Calculated properties

At the PBEsol level, In2GaSb3 (#156) shows a formation energy of -0.07 eV per atom. According to PBE, Ta7Fe6B8 (P6/m) has a formation energy of -0.64 eV per atom.